| Crystal | Space group | Case | Functional | Remark | Result |
|---|---|---|---|---|---|
| 4H-SiC | P63mc | interstitial Co, 4H polytype, charge +1, spin 1, about C3v symmetry, nucleus: Co with 6 C at 2.12 to 2.29 Å and 6 Si at 2.12 to 2.53 Å, part of the defect and with the most spin | PBEsol on HSE06 geometries | - | integrated spin magnetization in the atom's Voronoi volume 1.433 electrons |
| monoclinic HfO2 | P21/c | C on O's site next to C on O's site, charge -1, spin 1/2, on the O site with 4 Hf at a mean 2.20 Å and the O site with 3 Hf at a mean 2.08 Å, about C1 symmetry, nucleus: Hf with 6 O at 2.02 to 2.51 Å and 1 C at 2.23 Å, 2.23 Å from the atom with the most spin | PBEsol on HSE06 geometries | - | integrated spin magnetization in the atom's Voronoi volume 0.080 electrons |
| Si | - | vacancy–aluminum defect pair (V$_{Si}$–Al$_{Si}$), charge 0, spin 1/2, about C2h symmetry, nucleus: Si with 3 Si at 2.36 to 2.40 Å and 1 Al at 2.77 Å, with the most spin, mean of 2 alike | r2SCAN on HSE06 geometries | sensitive to the k-mesh | integrated spin magnetization in the atom's Voronoi volume 0.164 electrons |
| β-Si$_3$N$_4$ | P6$_3$/m, hexagonal | oxygen–hydrogen defect pair (O$_{i}$–H$_{i}$), charge 0, spin 1/2, about C1 symmetry, nucleus: Si with 4 N at 1.72 to 1.76 Å, 2.82 Å from the atom with the most spin | DD-PBE0 on HSE06 geometries | this charge is never the stable one | integrated spin magnetization in the atom's Voronoi volume 0.001 electrons |
| α-quartz SiO$_2$ | - | phosphorus-on-silicon substitution, charge 0, spin 1/2, about C2 symmetry, nucleus: P with 4 O at 1.59 to 1.67 Å, part of the defect and with the most spin | DFT-HSE06 | this charge is never the stable one | integrated spin magnetization in the atom's Voronoi volume 0.531 electrons; atomic s spin population ρ$_s$ (PAW sphere) 0.140 electrons; PAW-sphere p spin population of the atom 0.175 electrons; atomic d spin population ρ$_d$ (PAW sphere) 0.045 electrons |